the study of adsorption in HSE06+D4 (starting from r²SCAN's structures) gives the CsCu3O2 (0001) surface (#164) a CO adsorption energy (HSE06+D4) of -0.27 eV.